How well do first-principles methods describe BaHo2S4 (Pnma)?

Density
- calculated, r2SCAN+rVV10: 5.63 g/cm³
- measured: 5.5 g/cm³ (CaFe2O4 type, X-ray density)